two-atom system of uncharged Zn and Pd in free space, lowest-energy electronic solution found by scalar-relativistic r2SCAN → HOMO energy at 0.3 Å -4.65 eV, HOMO energy at 0.35 Å -5.48 eV, HOMO energy at 0.4 Å -4.89 eV, HOMO energy at 0.45 Å -5.69 eV, HOMO energy at 0.5 Å -4.79 eV, HOMO energy at 0.6 Å -4.89 eV
clean monoclinic HfO₂(001), ordered monolayer of the carboxylic acid C12H24O2 (R-COOH → RCOO* + H*, R = undecyl, H* on a surface anion), molecular coverage 2.53 nm⁻², 2 per periodic cell by rev-vdW-DF2 (remark: this kind of calculation missed its lab check; includes a rearrangement of the surface) → monolayer thickness (top atom of the uncoated surface to top atom of the molecules, excluding H) 8.1 Å
rearranged form of amorphous Si3N4 with F and NH, after replacing 3.4 N per nm² by 3 F each, surface area of 1.16 nm² per cell by r2SCAN+rVV10 (remark: a rebuilt layer, which a real surface needn't reach; one patch of a glass that a learned potential made) → q_F from Bader charge analysis, averaged over added F with 1 Si in the first coordination shell -0.87 e, mean F-Si bond distance for added F coordinated to 1 Si 1.583 Å
rhombohedral yttrium oxyfluoride in No. 166, Siᵢ center by DD-RSH-CAM (remark: a lower state may be missing; the host's gap may be too wide; this method missed its lab check) → transition level (2−/2+) above E_v 6.21 eV, transition level (2−/2+) below E_c 2.31 eV
α-cristobalite SiO2(101) with 4.9 single silanols per nm², surface O atom (bonded to H and Si, and to Hf of the adsorbate; level with the adsorbate-free surface's top heavy atom) beside the adsorbed product of the step O-Hf(OMe)3* → O-HfH(OMe)2* + H2C=O (earlier: Hf(OMe)4 monomer binds at O-H and loses OMe as MeOH), coverage 0.61 per nm² by r2SCAN ΔSCF on r2SCAN+rVV10 geometries (remark: its lab check passed, but had no case like this; the product may have lower forms) → O 1s binding energy (referenced to the vacuum level of the adsorbate-free surface, calibrated to one measured line) 539.66 eV, O 1s chemical shift referenced to the substrate's own O 1s line 1.69 eV, O 1s BE shift from the substrate line (initial-state part only) 1.47 eV, relaxation contribution to the O 1s chemical shift with respect to the substrate peak 0.22 eV
N_O in a-In₂O₃, for E_F at the conduction band minimum and ½N₂ and ½O₂ reservoirs, at the oxygen site formerly bound to indium at 2.09, 2.10 and 2.17 Å by r2SCAN (remark: a learned potential made the glass; not checked against measurements, and a related check on crystals missed; one site in one model; in a larger cell the conduction band may take its electrons) → formation energy in charge state -1 4.89 eV
pristine TiN(100), C atom (bonded to O and Co) of intact adsorbed CoCp(CO)2, surface coverage 0.86 nm⁻² by PBEsol ΔSCF on r2SCAN+rVV10 geometries (remark: its lab check passed, but had no case like this; partly dissociated, with a bond stretched by over 18%) → binding energy of the C 1s photoemission line (zero at the Fermi level, calibrated using one measured line) 286.13 eV
amorphous In-Ga-O with In:Ga = 1:2, H on metal at interstitial H (charge -1) by HSE06 on r2SCAN geometries (remark: such values missed their lab check, which had only other elements; a learned potential made the glass; some sites include a lasting rearrangement of the glass; most sites probably have a lower form) → site-averaged ²H NMR quadrupolar coupling magnitude C_Q (8 sites) 0.078 MHz, lower end of the range of ²H C_Q magnitudes at 8 sites 0.057 MHz, largest absolute ²H quadrupole coupling constant C_Q among 8 sites 0.090 MHz, variability (1 SD) in the magnitude of the ²H QCC (C_Q) across 8 sites 0.011 MHz
ion-pair production in the gas phase (e + InH₃(PH₃) → InH₂(PH₃)⁺ + H⁻ + e) by PBE0-D3(BJ)//ωB97X-D3(BJ) (remark: not checked against measurements) → thermochemical onset at 0 K 8.22 eV
Al1 Au2 Sc1 in No. 225, geometry optimized at the r²SCAN level by PBEsol + Boltzmann transport with a constant mean free path (remark: the same calculation in r2SCAN missed its lab check) → 295 K Hall concentration (unsigned, from the mean Hall coefficient) 4.81 ×10²² cm⁻³, Hall mobility per nanometre of carrier mean free path (T = 295 K) 1.27 cm²/Vs
reaction Co(tmeda)* → Co* + tmeda* on Si-terminated CoSi2(111), tmeda: tetramethylethylenediamine by r2SCAN+rVV10//rev-vdW-DF2 (remark: the same calculation in rev-vdW-DF2 missed its lab check) → reaction barrier measured from the adsorbed reactant 0.47 eV
bare W(110) surface relative to amorphous HfO₂ with 6.7 OH nm⁻², initial uptake of tetrakis(dimethylamido)hafnium after the inhibitor bis(dimethylamino)dimethylsilane (100 Pa; a full layer wherever it stays), P_prec = 10 Pa by transition-state theory on r2SCAN+rVV10 (no better than guessing on published processes) (remark: this method missed its lab check on sticking probabilities; first steps on ideal surfaces, not a film's selectivity; one patch of a glass that a learned potential made; the limits are for a further step that takes 1 s or no time; this approach missed its lab check on selectivity; uptake on HfO2 is rough; uptake on W(110) may be too high) → lower estimate of log10 of the relative uptake rate, W(110) vs. HfO₂, at T = 150 °C -8.7, lower estimate of log10 of the relative uptake rate, W(110) vs. HfO₂, at T = 250 °C -6.9, lower estimate of log10 of the relative uptake rate, W(110) vs. HfO₂, at T = 350 °C -5.7, upper bound of log_10(r_W(110)/r_HfO₂), r = uptake rate, at 150 °C -3.5, upper bound of log_10(r_W(110)/r_HfO₂), r = uptake rate, at 250 °C -2.7, upper bound of log_10(r_W(110)/r_HfO₂), r = uptake rate, at 350 °C -2.1
one Ar atom on free-standing graphene with a ten-atom hole (two fused rings) whose 8 rim atoms each carry one H by HSE06-D3(BJ) on r2SCAN+rVV10 geometries (remark: r2SCAN+rVV10 missed its lab check on the few such cases measured; partly strain, at r2SCAN+rVV10's lattice constant) → energy of the penetration transition state with respect to the free gas 0.397 eV, E_a for membrane permeation (from the physisorbed state) 0.51 eV
Pt(111) whose terrace holds 3.7 F atoms per nm², etch step *PtF + *F → PtF2(g) (the Pt is an adatom, and takes F from the terrace), surface area of 1.07 nm² per cell by rev-vdW-DF2//r2SCAN+rVV10 (remark: not checked against measurements; a higher saddle may lie on the way; its electronic state is in doubt) → energy barrier 0.26 eV
non-crystalline TiO₂ with 4.1 surface OH groups per square nanometer, bis(cyclopentadienyl)dihydridomolybdenum adsorbed, 10 Pa gas pressure, 1.46 nm² cell by transition-state theory on rev-vdW-DF2//r2SCAN+rVV10 (remark: not checked against measurements; one patch of a glass that a learned potential made) → log10 of the equilibrium fractional coverage of the molecular (non-dissociated) precursor state at 250 °C, ignoring its reactions -2.6
amorphous mixed oxide of indium, gallium and zinc in the atomic proportions 4:1:1, In atom (neighbours O at 2.11, 2.15, 2.17, 2.21 and 2.27 Å; nearest metal Ga at 3.29 Å; 2.17 Å from the defect) at an O vacancy (charge +2; the missing O was bonded to 3 In and 1 Ga; nearest metals In at 2.2 Å, Ga at 2.2 Å, In at 2.4 Å, In at 2.7 Å and Zn at 3.0 Å) by LAK ΔSCF on r2SCAN geometries (remark: not checked against measurements; a learned potential made the glass; includes a lasting rearrangement of the glass; without the cell's charged background, about 0.2 eV higher per unit of positive charge) → In 3d core-level binding energy shift relative to the In average in the defect-free film 0.75 eV
H:Si(001)-2×1, band of the Si-H stretch of SiH bonded to three Si (2 modes per cell) at the reacting site after the step H* + H* → H2(g) (with one atom from each of two neighbouring top atoms that aren't dimerised (SiH-H and SiH-H); each site atom also has an outer H), in-plane cell area of 2.4 nm² by PBEsol (remark: the product may have lower forms) → average interatomic distance in the bonds that stretch 1.506 Å
phosphorus-doped oxide (PSG) with 1 P per 8 Si (Si₃₂P₄O₇₄ cell), one Kr atom, bottleneck of one cell, ring = 7 Si + 2 P + 9 O, d(bottleneck center–nearest atom) = 1.93 Å in the unperturbed host, guest–host d_min = 2.66 Å for Kr···O by PBE0-D3(BJ) on r2SCAN+rVV10 geometries (remark: not checked against measurements; the glass is a bond-switching model) → permeation activation energy E_P (maximum along the most favorable pathway through the glass, measured from the free gas) 1.98 eV, diffusion activation energy E_D (maximum along the most favourable pathway through the glass, measured from the most stable site) 2.21 eV
Re on Ta's site in amorphous Ta4N5, mean over sites by r2SCAN (remark: a learned potential made the glass) → atoms-in-molecules (AIM) charge on Re 1.02 e, atomic volume of Re from Bader analysis 14.9 Å³, magnetic moment on Re 0.0 μ_B, distance from Re to its nearest neighbor 2.07 Å
In3 Te4 in No. 166, geometry optimized at the r²SCAN level by LAK (remark: without dispersion, so weakly bound layers or chains may lie too far apart) → average Fermi velocity 8.48 ×10⁵ m/s
substitutional nitrogen impurity (N_O) in low-density (5.24 g cm⁻³) amorphous InGaZnO₄, O site, d(O–Ga) = 1.81, 1.85 Å and d(O–Zn) = 2.01 Å in the pristine structure, E_F = E_CBM, chemical potentials from ½N₂ and ½O₂ by HSE06 (remark: a learned potential made the glass; not checked against measurements, and a related check on crystals missed; one site in one model; may include the glass's own relaxation; includes a lasting rearrangement of the glass) → formation energy in charge state -1 3.97 eV
amorphous mixed oxide of indium, gallium and zinc in the atomic proportions 3:1:1, H atom (neighbours Ga at 1.66 Å (which has 4 O), In at 2.03 Å (4 O), In at 2.37 Å (5 O); nearest O at 2.18 and 2.44 Å) at an O vacancy holding one H (charge -1; as H on metal; the missing O was bonded to 3 In and 1 Ga; nearest metals Ga at 1.4 Å, In at 2.0 Å, In at 2.5 Å, In at 3.6 Å and Ga at 3.9 Å) by HSE06 on r2SCAN geometries (remark: such values missed their lab check, which had only other elements; a learned potential made the glass; metals trap two of the electrons, and in HSE06 such forms are almost never as stable as charge +1) → NQCC C_Q for ²H 0.044 MHz, asymmetry parameter of the nuclear quadrupole interaction 0.47
two-atom system of uncharged C and Br in free space, Φ = V/V_C, with V_C the bare-nucleus Coulomb repulsion, lowest electronic state found by scalar-relativistic r2SCAN (remark: not checked against measurements) → φ(r = 0.4 Å) 0.116, φ(r = 0.45 Å) 0.0936, φ(r = 0.5 Å) 0.0766, φ(r = 0.6 Å) 0.0531, φ(r = 0.7 Å) 0.0382, φ(r = 0.8 Å) 0.0274
gaseous ClO2, name: chlorine dioxide by CCSD(T)//ωB97X-D3(BJ) (remark: not checked against measurements) → vertical ionisation energy (VIE) 10.40 eV, adiabatic IE 10.34 eV, electron affinity (vertical) 1.67 eV, first VDE of the corresponding monoanion 2.35 eV
AlSb in F-43m, Ga on Al's site, neutral, 1e20 defects/cm³ by HSE06 (partly with r2SCAN force constants) + T-matrix and Boltzmann transport (remark: the same calculation in r2SCAN missed its lab check) → κ_lat at 300 K with boundary scattering (L = 20 nm) 6.05 W m-1 K-1, κ_lat at 300 K with boundary scattering (L = 100 nm) 15.6 W m-1 K-1, κ_lat at 300 K with boundary scattering (L = 1000 nm) 33.2 W m-1 K-1
aqueous [VOF₅]³⁻ ion, octahedral, S = 1/2 by ωB97M-V/SMD//B3LYP-D4 with 12 explicit outer waters → sum of IAO charges on the outer-shell water molecules -0.72 e
nickel monosilicide in No. 62, cobalt diffusing by the vacancy mechanism, at a Si lattice site with a paired Si vacancy, cell axes ordered b < a < c, rich limits bounded by the pure elements or by spontaneously forming vacancies, no competing compounds included by r2SCAN (remark: this method missed its lab check; an upper bound; diffusion in real samples may be far faster) → diffusion activation energy at the equilibrium vacancy concentration under Ni-rich conditions 1.86 eV, diffusion activation energy at the equilibrium vacancy concentration under Si-rich conditions 2.80 eV
amorphous mixed oxide of indium, gallium and zinc in the atomic proportions 2:1:2, Zn atom (bonded to 4 O at 1.88 to 2.04 Å), defect-free, melt-quenched sample 2 by LAK on r2SCAN geometries (remark: such values missed their lab check; a learned potential made the glass) → ⁶⁷Zn quadrupolar coupling constant C_Q -22.5 MHz
removal of one iodine atom from an isolated MoCl₂I molecule to leave MoCl₂ by CCSD(T)//ωB97X-D3(BJ) (remark: not checked against measurements) → ΔE_diss(0 K) 2.61 eV
polar o-ZrO₂ co-doped on the cation sublattice with Lu (6.25%) and Ta (6.25%), mechanically free, single Zr₂₈Lu₂Ta₂O₆₄ SQS, monodomain, long axis as 1, polarization as 3, sign of P taken from the fluorite reference by r2SCAN+rVV10 (remark: not checked against measurements) → piezoelectric coefficient d33 -2.6 pm/V, piezoelectric coefficient d31 -2.8 pm/V, piezoelectric coefficient d32 -2.9 pm/V, piezoelectric coefficient d15 -2.8 pm/V, piezoelectric coefficient d24 8.6 pm/V, substrate-clamped piezoelectric response d33,f along c -4.42 pm/V
a shorted capacitor of tetragonal (P4mm) PbTiO3 (001) between MoO2-ended SrMoO3(001) electrodes, 17 cation planes thick, ending in PbO, cubic perovskite SrMoO3 strained to fit the film, abrupt single-domain model by PBEsol with a finer k-mesh on r2SCAN+rVV10 geometries (remark: the same calculation in HSE06 missed its lab check; sensitive to the k-mesh; carriers spilled into the film in r2SCAN+rVV10, so barriers and fields reflect a pinned band edge, not the interface) → conduction-band offset from the electrode Fermi level (P away from the interface) 0.38 eV, electron Schottky barrier height with polarization pointing toward the interface -0.68 eV, p-type SBH (polarization away from the interface) 1.26 eV, hole barrier Φ_h at the interface with positive bound polarization charge 2.33 eV
bare Mo(110) vs. amorphous Si₃N₄, NH₂ and NH densities 4.3 and 4.3 nm⁻², initial uptake of MoCl5 after the inhibitor pyridine (100 Pa; a layer with a one-molecule gap in each cell wherever it stays), P_prec = 10 Pa by transition-state theory on rev-vdW-DF2//r2SCAN+rVV10 (no better than guessing on published processes) (remark: this method missed its lab check on sticking probabilities; first steps on ideal surfaces, not a film's selectivity; one patch of a glass that a learned potential made; the limits are for a further step that takes 1 s or no time; the slab has a lower form; this approach missed its lab check on selectivity; uptake on Mo(110) may be too high; uptake on Si3N4 may be too high) → lower estimate of log10 of the relative uptake rate, Mo(110) vs. Si₃N₄, at T = 550 °C -2.6, upper bound of log_10(r_Mo(110)/r_Si₃N₄), r = uptake rate, at 550 °C 1.4